Computed values

## LaLu3S4F4 (space group Imm2)
HSE06 results
calculated band gap Eg: 3.26 eV

## SrPt2ZnMg (space group No. 119)
PBEsol results
calculated band gap Eg: 0.00 eV

## LuAgO2 (space group P63/mmc)
PBEsol+U+D3 results
calculated band gap Eg: 2.15 eV

## Cs2KRbCa4Sb4 (space group No. 107), uniaxial strain ∥ [100]: -1.5%
PBEsol results
calculated band gap Eg: 1.53 eV

## NbPdZn2 (space group P4/mmm)
HSE06 results
calculated band gap Eg: 0.00 eV

## Ba3InO4F (space group No. 140)
DD-r2SCANH results
calculated band gap Eg: 6.01 eV

## Nb2Cr3Mo (space group No. 166)
HSE06 results
calculated band gap Eg: 0.00 eV

## Ga4AlAs2Bi3 (space group No. 44)
r²SCAN results
calculated band gap Eg: 0.00 eV